DFT results

Task: estimate the r²SCAN+rVV10 result for Bi_3 cluster on the clean NiAl(110) surface (lowest-energy flat-lying configuration).
Answer: shortest Bi-Bi distance in the cluster 3.23 Å, shortest bond length to surface Ni 2.62 Å, total Bader charge of the cluster -0.42 e, sum of the Hirshfeld spin moments of the cluster atoms 0.0 μ_B and E<sub>adh</sub> (vs. isolated cluster at its as-adsorbed geometry, positive if bound) 7.92 eV

Task: estimate the DFT (PBEsol) result for Bi_3 on θ-TaN(0001) terminated by 1 ML NH at the next N sites (most stable isomer not lying flat on the surface) (remark: an idealized termination).
Answer: shortest Bi-Bi distance in the cluster 2.88 Å, shortest bond length to surface H 2.85 Å, total Bader charge of the cluster -0.13 e, sum of the Hirshfeld spin moments of the cluster atoms 1.0 μ_B and E<sub>adh</sub> (vs. isolated cluster at its as-adsorbed geometry, positive if bound) 0.35 eV

Q: What does r²SCAN+rVV10 give for Bi_6 cluster on 1L-MoSe<sub>2</sub> (most stable isomer not lying flat on the surface)?
A: The shortest Bi-Bi distance in the cluster is 3.02 Å, the shortest bond length to surface Se is 3.63 Å, the total Bader charge of the cluster is 0.23 e, the sum of the Hirshfeld spin moments of the cluster atoms is 0.0 μ_B and the E<sub>adh</sub> (vs. isolated cluster at its as-adsorbed geometry, positive if bound) is 1.07 eV.

Q: What does DFT (PBEsol) give for 3-atom bismuth cluster on the (111) surface of rhodium (lowest-energy flat-lying configuration)?
A: The shortest Bi-Bi distance in the cluster is 3.52 Å, the shortest bond length to surface Rh is 2.63 Å, the total Bader charge of the cluster is 1.22 e, the sum of the Hirshfeld spin moments of the cluster atoms is 0.0 μ_B and the E<sub>adh</sub> (vs. isolated cluster at its as-adsorbed geometry, positive if bound) is 12.17 eV.